With PBEsol, we obtain for the yttrium palladium zinc oxide Y₂PdZnO₆ (space group R3̄, No. 148) a Debye temperature (elastic) of 378.4 K.
Calculations on ordered Cd₀.₂₅Hg₀.₅Zn₀.₂₅Te (space group R3m, No. 160) with rev-vdW-DF2 (remark: doubtful: it includes the strain energy of another functional's geometry) yield a formation enthalpy of -0.22 eV atom⁻¹.